compound; symmetry; functional; remark; excess enthalpy over a mechanical mixture of R3m HfTeHI and R3m HfSeHI [meV atom⁻¹]
Hf2TeSeH2I2; Pm; r2SCAN+D3(BJ)+SOC; doubtful: it includes the strain energy of another functional's geometry; 2.846